Computed values

- sapphire (aluminum(III) oxide), $\mathrm{Ga_{Al}}$-$\mathrm{O_{i}}$ pair, charge state -2: r2SCAN meta-GGA (remark: such values missed their lab check, which had only other elements) initial-state Al 2p binding-energy shift from the perfect crystal (mean over 2 atoms 1.7 Å from the defect's centre) -0.53 eV, initial-state Al 2p binding-energy shift from the perfect crystal (one atom 2.0 Å from the defect's centre) -0.69 eV, initial-state Al 2p binding-energy shift from the perfect crystal (one atom 2.8 Å from the defect's centre) -0.59 eV, initial-state Al 2p binding-energy shift from the perfect crystal (one atom 3.7 Å from the defect's centre) -0.54 eV
- one Co atom on free-standing monolayer 1T-HfS2 with two S vacancies, one in each face and as close as they can be, where it lands, in a periodic sheet of 46 atoms: r2SCAN+rVV10 (remark: the spin state depends on the k-mesh) highest filled level relative to the vacuum (on the atom's side) -5.13 eV, lowest empty level relative to the vacuum (on the atom's side) -4.98 eV
- P42/nmc-phase ZrO$_2$ whose cation sites are 18.8% La and whose O sites are 4.69% vacant, the vacancies compensating the dopant, fully relaxed, single Zr$_{26}$La$_6$O$_{61}$ SQS: HSE06 hybrid DFT (remark: not checked against measurements; the tetragonal cell is distorted, and is tetragonal only on average; nearer to cubic than to tetragonal) shortest edge of the pseudocubic cell 5.197 Å, middle edge of the pseudocubic cell 5.207 Å, longest edge of the pseudocubic cell 5.230 Å
- gas-phase abstraction Ir(acac)(cod) + H → Ir(cyclo[CH2CH2CHCHCH2CHCHCH])(acac) + H2, acac: acetylacetonate, cod: 1,5-cyclooctadiene: ωB97X-D3(BJ) activation entropy at 298 K and 1 bar (from separated reactants, doublet path) -90.8 J/(mol K), zero-point contribution to the activation enthalpy (from separated reactants, doublet path) -6.7 kJ/mol
- amorphous indium gallium zinc oxide with an atomic ratio of In:Ga:Zn = 3:1:2, O atom (bonded to 2 In and 2 Zn; 3.27 Å from the defect) at interstitial H (charge -1; as a hydroxyl; nearest metals Zn at 2.2 Å, In at 2.5 Å, In at 2.7 Å, Ga at 3.3 Å and Ga at 3.3 Å): HSE06 on r2SCAN geometries (remark: such values missed their lab check; a learned potential made the glass; the structure isn't a minimum in HSE06; it may ionize in a larger cell; metals trap two of the electrons, and in HSE06 such forms are almost never as stable as charge +1; includes a lasting rearrangement of the glass) quadrupole coupling C_Q of ¹⁷O -3.39 MHz
- Si–O bond cleavage in Si(OH)$_2$F-OSi(OH)$_3$ (SiO$_2$ cluster model) by acetic acid in aqueous solution, extra explicit waters: 3, etchant: 1 M, mechanism: associative: PBE0-D3(BJ)/SMD//B3LYP-D4 (remark: this method missed its lab check) Gibbs energy of the product complex relative to the separated reactants (25 °C) 37.6 kJ/mol
- pristine rhodium (111) substrate, Si atom (in C2H6ClSi; bonded to 2 C and Cl, and to Rh of the surface) of reacted SiMe2Cl2 (split into C2H6ClSi (on Rh) and Cl (on Rh)), coverage 1.01 × 10¹⁴ cm⁻²: r2SCAN ΔSCF on r2SCAN+rVV10 geometries (remark: not checked against measurements; other products may be lower) core-level Si 2p3/2 binding-energy shift (relative to Si bonded to 2 C and 2 Cl in gaseous SiMe2Cl2, after adding the adsorbate-free surface's work function) -2.97 eV, initial-state part of the Si 2p3/2 shift (relative to Si bonded to 2 C and 2 Cl in gaseous SiMe2Cl2, after adding the adsorbate-free surface's work function) -0.26 eV, final-state (screening) part of the Si 2p3/2 shift (relative to Si bonded to 2 C and 2 Cl in gaseous SiMe2Cl2, after adding the adsorbate-free surface's work function) -2.71 eV
- gas-phase ion-pair formation e⁻ + Hf(NMe2)3(NEtMe) → Hf(NMe2)3⁺ + NEtMe⁻ + e⁻: r2SCAN-D4//ωB97X-D3(BJ) (remark: not checked against measurements) thermochemical threshold energy at 0 K 8.59 eV
- bare Cu(111), methoxo(methyl)bis(methylcyclopentadienyl)hafnium adsorbed on a full inhibitor layer of acetic acid (bound by AcOH → C2H3O2* + ½ H2; 6.7 per nm²), 1.48 nm² cell: r2SCAN+rVV10 (remark: not checked against measurements) molecular adsorption energy (negative if bound) -0.60 eV
- InGaZnO$_4$ (indium gallium zinc oxide) (space group P2/m), point defect $\mathrm{S_{O}}$, with an ordered cation distribution, O site with local environment 2 Ga + 2 Zn, mean neighbour distance 1.99 Å, net spin moment 1 μB when the charge is +3 and 0 μB when it is +2, in a metastable geometry when it is +3: r2SCAN meta-GGA (remark: one charge is never the lowest (negative U); an unsure charge correction; one charge would lose its carrier to a band; from an extrapolated curve; such values missed their lab check) relaxation energy (charge +3, from the geometry of charge +2) 0.64 eV, Huang Rhys factor (charge +3, from the geometry of charge +2) 30
- near-interface Si dangling bond backed by three Si, Al$_2$O$_3$ on Si(001), 0.5 Å into the Si from interface 2, the lower (001) face of Si against Al2O3, total charge 0, reaction: Si• + H2O → Si-OH + H: r2SCAN meta-GGA (remark: one path at one site in one model; the released atom ends up bonded, not free; not checked against measurements) energy of the transition state relative to the neutral dangling bond alone and H2O in the gas 0.64 eV
- [MoO$_2$(C$_6$H$_4$O$_2$)(OH)(H$_2$O)]− in water, distorted octahedral, singlet, ligand bound by 2 phenolic O; ligand, in any protonation state: catecholate: ωB97M-V/SMD//B3LYP-D4 with no outer waters intrinsic atomic orbital charge on Mo 1.86 e, intrinsic atomic orbital charge on the catecholate ligand -1.16 e, mean intrinsic atomic orbital charge per oxo ligand -0.68 e, intrinsic atomic orbital charge on the hydroxide ligand -0.43 e, intrinsic atomic orbital charge on the water ligand 0.07 e, intrinsic atomic orbital charge on the most positive H 0.420 e
- tetragonal P42/nmc Hf$_{0.5}$Zr$_{0.5}$O$_2$, epitaxial constraint: polar phase (101), biaxial strain +1%, orientation of lowest energy for this phase, 1 SQS, Hf$_{16}$Zr$_{16}$O$_{64}$: r2SCAN+rVV10 effective coordination number of Hf 6.5, mean bond length of Hf 2.139 Å, effective coordination number of Zr 6.6, mean bond length of Zr 2.153 Å, effective coordination number of O 3.3, mean bond length of O 2.146 Å
- an extra Ir atom in fluorosilicate glass (SiOF) with 7% F, charge 0, mean over cells' lowest sites: r2SCAN meta-GGA (remark: not checked against measurements; the glass is a bond-switching model) solution energy (against bulk Ir) 5.04 eV, solution energy (against a free Ir atom) -2.06 eV
- Si$_3$H$_8$(a) → SiH$_3$SiHSiH$_3$(a) + H(a) on the Si-terminated (10$\bar{1}$2) face of TaSi$_2$: harmonic transition-state theory on RPBE//rev-vdW-DF2 (remark: an adsorbate has partly split; the barrier may be too low, as DFT didn't follow the whole path; it probably has a faster way to split) log10 of the backward rate constant in s⁻¹ (300 °C, per site at unit coverages) 7.0
- Tc–Te pair (neutral atoms, isolated), lowest-energy state found, separate α and β spatial orbitals: scalar-relativistic ωB97M-V (remark: unlike r2SCAN's) net number of unpaired spins (1.8 Å apart) 3
- wurtzite gallium mononitride (space group P6$_3$mc), $\mathrm{V_{Ga}}$-$\mathrm{V_{N}}$ pair, charge +1, spin 1/2, about C1 symmetry, nucleus: Ga with 4 N at 1.93 to 1.96 Å, 1.93 Å from the atom with the most spin: HSE06 hybrid DFT (remark: the isotropic part lacks core polarization) principal ⁶⁹Ga hyperfine value (smallest in size) -97.1 MHz, principal ⁶⁹Ga hyperfine value (middle in size) -99.4 MHz, principal ⁶⁹Ga hyperfine value (largest in size) -100 MHz
- gaseous CoFCl, name: chlorofluorocobalt: binary-encounter-Bethe (BEB) theory on Hartree-Fock orbitals with an ωB97M-V threshold (remark: not checked against measurements; Hartree-Fock's electronic state may differ from DFT's) peak total electron-impact ionization cross section 7.11 Å², electron energy at the peak of the ionization cross section 86 eV
- HfF4(100), reaction Hf* + 4 F* + 3 HCl(g) → Hf vacancy + HfFCl3(g) + 3 HF(g) at a top Hf atom (originally bonded to 6 F), 1.52 nm² cell: rev-vdW-DF2//r2SCAN+rVV10 (remark: r2SCAN+rVV10 missed its lab check on which materials etch) overall reaction energy per atom removed 3.32 eV
- wurtzite Al$_{0.67}$Sc$_{0.33}$N(0001) film sandwiched between Si-terminated CoSi$_2$(111) electrodes under short-circuit conditions, 8 cation planes thick, ordered alloy with zigzag chains of the rarer cation, fluorite-type CoSi2 strained to fit the film, abrupt single-domain model, polarized from bottom to top, with one N moved from the film's outermost layer into the electrode at the top interface, one per 83 Å², neutral cell, planes counted from the interface that the polarization points away from: r2SCAN+rVV10 (remark: not checked against measurements; an electrode reconstructed) mean cation Bader charge in cation plane 1 2.21 e, mean cation Bader charge in cation plane 2 2.23 e, mean cation Bader charge in cation plane 3 2.23 e, mean cation Bader charge in cation plane 4 2.23 e, mean cation Bader charge in cation plane 5 2.23 e, mean cation Bader charge in cation plane 6 2.23 e
- the reaction 15/4 Mo3Si(s) + Si3H8(g) → 9/4 Mo5Si3(s) + 4 H2(g): optB88-vdW//rev-vdW-DF2 (remark: not checked against measurements) electronic reaction energy -2.47 eV, reaction free energy with each gas at 1 bar (200 °C) -3.95 eV, reaction free energy with each gas at 1 bar (300 °C) -4.23 eV, reaction free energy with each gas at 1 bar (400 °C) -4.51 eV
- Rh(C$_2$H$_5$)(PF$_3$)$_2$ on the Al/Rh-terminated (110) surface of RhAl: optB88-vdW//rev-vdW-DF2 (remark: the same calculation in rev-vdW-DF2 missed its lab check) formation energy (against Rh(s), CH4(g), HF(g), PH3(g) and H2(g)) -4.05 eV
- Y (space group P63/mmc), coherent twin boundary on (10-12): RPBE on r2SCAN geometries (remark: not checked against measurements) fault energy 134 mJ/m²
- Gd_Hf at the 180° domain wall on (100) in polar orthorhombic HfO$_2$ (space group Pca2_1), no sign change of the tetragonal X$_2$⁻ mode, polar layers in register, net charge -1, defect at fractional position (0, 0, 0) of the nonpolar parent, wall area 51 Å² per defect: PBEsol on r2SCAN+rVV10 geometries (remark: not checked against measurements; the fixed cell favours places midway through a step; uncorrected for its images' field, which can attract the wall) binding energy to the wall (positive if they attract) 0.088 eV
- gas-phase reaction Ni(dmap)2 + H → Ni(CH$_3$N(CH$_3$)CHCH(CH$_3$)O)(dmap) + H$_2$, dmap: 1-dimethylamino-2-propoxide: ωB97X-V (remark: spin-contaminated) Hirshfeld charge on the Ni in the first product 0.25 e
- Sn$_3$Zr$_5$P (space group P6$_3$/mcm), structure optimized with r2SCAN: r2SCAN + Boltzmann transport with a constant relaxation time (remark: this method missed its lab check on Hall coefficients for a constant mean free path; a component's sign depends on the scattering that is assumed) ordinary weak-field Hall coefficient at 295 K (negative if electron-like) (field along a) 6.05 ×10⁻¹⁰ m³/C, ordinary weak-field Hall coefficient at 295 K (negative if electron-like) (field along c) -1.97 ×10⁻¹⁰ m³/C, ordinary weak-field Hall coefficient at 295 K (negative if electron-like) (averaged over directions) 3.38 ×10⁻¹⁰ m³/C
- Si (space group P63/mmc), Ga on Si's site at the I3 (T2) stacking fault on (0001), charge -1, relative to its site in the bulk: r2SCAN (VASP) (remark: not checked against measurements) site energy (1.2 Å from the fault's middle, in hexagonal stacking) 0.007 eV, site energy (2.0 Å from the fault's middle, in cubic stacking) 0.027 eV, site energy (4.3 Å from the fault's middle, in cubic stacking) 0.027 eV, site energy (5.1 Å from the fault's middle, in hexagonal stacking) 0.007 eV, site energy (13.8 Å from the fault's middle, in hexagonal stacking) 0.000 eV
- reaction Al(CH$_3$)$_2$Cl* + CoCl$_2$* → Al(CH$_3$)$_2$Cl$_2$* + CoCl* on the Al/Co-terminated CoAl(110) surface: harmonic transition-state theory on RPBE//rev-vdW-DF2 (remark: close to its periodic image, so may depend on the cell's size; only an estimate, as no saddle converged) log10 of the forward rate constant in s⁻¹ (200 °C, per site at unit coverages) 10.2, log10 of the forward rate constant in s⁻¹ (300 °C, per site at unit coverages) 10.5, log10 of the forward rate constant in s⁻¹ (400 °C, per site at unit coverages) 10.8
- gaseous Ru(NH2)2⁻, quartet, anion of: diamidoruthenium: PBE0-D3(BJ)//ωB97X-D3(BJ) (remark: a structure keeps a stray imaginary mode) electronic energy of the doublet relative to the quartet 0.26 eV
- reaction Al(C2H5)* → Al* + C2H5* on Al-terminated RuAl(100): harmonic transition-state theory on r2SCAN+rVV10//rev-vdW-DF2 (remark: the same calculation in rev-vdW-DF2 missed its lab check on barriers) log10 of the forward rate constant in s⁻¹ (200 °C) 8.5, log10 of the forward rate constant in s⁻¹ (300 °C) 9.2, log10 of the forward rate constant in s⁻¹ (400 °C) 9.6, log10 of the backward rate constant in s⁻¹ (300 °C, per site at unit coverages) 8.7
- organosilicate glass (SiCOH) with CH3/Si = 2/3 (Si$_{27}$C$_{18}$O$_{45}$H$_{54}$ model), one N2 molecule, at the minimum-energy site of one simulation cell, centre 3.1 Å from the closest atom of the guest-free glass, closest contact N···H = 2.91 Å: PBE0-D3(BJ) on r2SCAN+rVV10 geometries (remark: not checked against measurements; the glass is a bond-switching model) solution energy (from the free gas, negative if bound) -0.22 eV
- monoclinic hafnium(IV) oxide, point defect $\mathrm{La_{Hf}}$, charge +1, spin 1, about C1 symmetry, nucleus: Hf with 7 O at 2.00 to 2.31 Å, 2.11 Å from the atom with the most spin: HSE06 hybrid DFT (remark: a lower, rearranged state exists; the isotropic part lacks core polarization) isotropic ¹⁷⁷Hf hyperfine coupling a -11.9 MHz, axial ¹⁷⁷Hf hyperfine coupling b (A∥ = a + 2b) -0.58 MHz